Calculated properties

1. amorphous indium-zinc oxide (2:1 In:Zn), In atom (neighbours O at 2.14, 2.14, 2.21, 2.23, 2.26 and 2.29 Å; nearest metal Zn at 3.02 Å; 4.92 Å from the defect) at an O vacancy with one H 3.3 Å away (charge 0; as H on metal; the missing O was bonded to 1 In and 2 Zn; the metals nearest to the vacant site are In at 2.0 Å, In at 2.0 Å, In at 2.6 Å, In at 2.7 Å and In at 3.8 Å): LAK on r2SCAN geometries (remark: a learned potential made the glass; it may ionize in a larger cell; this form is never the stable one in HSE06) site-projected s spin magnetisation (PAW sphere) 0.003 electrons, atomic p spin population (PAW sphere) 0.002 electrons, spin-up minus spin-down d occupation in the atom's PAW sphere 0.001 electrons
2. ordered Ga$_{0.125}$Al$_{0.875}$N (space group #8), point defect Ir$_{Al}$, ordered compound, not a random alloy, Wyckoff site 4b, 4 × N at d$_{avg}$ = 1.89 Å: HSE06 zero-phonon line for electron capture in charge state +1 3.04 eV, Franck–Condon shift for electron capture at charge +1 0.70 eV, average phonon energy for electron capture in charge state +1 88 meV, lower limit on the Huang–Rhys factor for electron capture by a center of charge +1 8.0, classical CC-diagram barrier to nonradiative electron trapping by a defect of charge +1 1.95 eV, emission peak energy for radiative electron capture in charge state +1 2.34 eV
3. Y–O bond cleavage in the yttrium silicate cluster model Y(OH)$_2$(H$_2$O)–OSi(OH)$_3$ by HF with H$_3$O⁺ in aqueous solution, reactants plus 3 explicit H2O, preformed etchant complex conc. 1 M, incoming group attaches to the metal first: r2SCAN-D4/SMD//B3LYP-D4 (remark: this method missed its lab check; the change with temperature is unreliable; the metal has fewer neighbors than in many solids, so may react far more easily than its film; the metal may hold too few waters; ωB97M-V's barriers on metals are below measured ones; forms with a further bridge, which can be much lower, were left out) log10 of the reaction rate per bond in 1/s from the Eyring equation at 80 °C with the preassociated etchant complex at 1 M 6.4
4. wurtzite GaN (space group P63mc), Ca on Ga's site next to interstitial Li, charge +1, spin 1/2, about Cs symmetry, nucleus: Ga with 4 N at 1.91 to 2.00 Å, 2.0 Å from the atom with the most spin: DD-PBE0 on HSE06 geometries ⁶⁹Ga quadrupolar coupling constant C$_Q$ 28.7 MHz, Voronoi atomic spin population ρ -0.004 electrons
5. 4H-silicon carbide (space group #186), F$_{C}$–Sc$_{Si}$ center, 4H polytype, charge +1, spin 1/2, on the hexagonal site of C and the quasi-cubic site of Si, about Cs symmetry, nucleus: Sc with 4 C at 2.08 to 2.94 Å and 1 F at 2.12 Å, part of the defect, 3.0 Å from the atom with the most spin: DD-PBE0 on HSE06 geometries Voronoi atomic spin population ρ 0.099 electrons
6. single F-for-O substitution in an amorphous oxide with cation composition In:Ga:Zn = 10:1:1, mean value over the sites: r2SCAN (remark: a learned potential made the glass; not checked against measurements; a lower hop is often missed; one hop doesn't show how mobile it is; the sites that gave a value needn't be typical) lowest single-hop migration barrier of F, charge +1 1.67 eV
7. low-temperature quartz SiO$_2$(0001) with 9.7 F per nm², etch step (*O)SiF3 + Cl(g) → *O• + SiClF3(g) (Cl• breaking the last Si-O back bond, from the Si side; once the site has reacted with 1 HF), 1.44 nm² supercell: HSE06-D3(BJ)//r2SCAN+rVV10 (remark: not checked against measurements; without the halogen atom's spin-orbit coupling) adsorption energy of the reactant in the initial state, negative when bound -0.16 eV, energy of reaction between the separated reactants and the separated products 1.38 eV, E(adsorbed products) − E(separated reactants) 0.96 eV
8. copper (space group #225), substitutional-interstitial Ni-H pair (Ni on the Cu site), 108-site cell, d$_{pair}$ = 1.64 Å, 4 host neighbors in common, CN(H–Cu) = 5: r2SCAN (remark: not checked against measurements) E$_b$ (positive if bound) 0.188 eV
9. NF$_3$ on the hydroxylated (001) facet of monoclinic-phase HfO$_2$ bearing 7.6 bridging OH nm⁻², molecular adsorbate, areal density 0.95 nm⁻²: rev-vdW-DF2//r2SCAN+rVV10 (remark: not checked against measurements; at best metastable, as a reacted form is lower in r2SCAN+rVV10) binding energy to the surface (negative if bound) -0.23 eV
10. interstitial Fe impurity in carbon-doped silicon oxide (SiCOH) with 2 CH3 per 3 Si, in charge state +2, E$_F$ = (E$_{VBM}$ + E$_{CBM}$)/2, averaged over the most favourable site per cell: DD-PBE0 on r2SCAN geometries (remark: not checked against measurements; the glass is a bond-switching model) E$_{sol}$ vs. isolated Fe atom -1.35 eV
11. a shorted capacitor of wurtzite AlN (0001) between TiC(110) electrodes, 8 cation planes thick, rock-salt TiC strained to fit the film, single domain: PBEsol on r2SCAN+rVV10 geometries (remark: the same calculation in HSE06 missed its lab check; an electrode reconstructed; an interface reacted) E$_C$ − E$_F$ at the interface that the polarisation points away from 2.22 eV, electron barrier Φ$_e$ at the interface with positive bound polarization charge 1.83 eV, hole SBH at the interface on the tail side of the polarization vector 1.99 eV, hole Schottky barrier height with polarization pointing toward the interface 2.38 eV
12. gaseous P(NMe2)2, name: bis(dimethylamido)phosphorus: G0W0@ωB97X-D3(BJ)//ωB97X-D3(BJ) (remark: not checked against measurements) binding energy of occupied level 1, counted from the highest, with levels of like energy grouped 6.3 eV, binding energy of occupied level 2, counted from the highest, with levels of like energy grouped 8.1 eV, binding energy of occupied level 3, counted from the highest, with levels of like energy grouped 8.6 eV, binding energy of occupied level 4, counted from the highest, with levels of like energy grouped 9.6 eV, binding energy of occupied level 5, counted from the highest, with levels of like energy grouped 10.3 eV, binding energy of occupied level 6, counted from the highest, with levels of like energy grouped 10.6 eV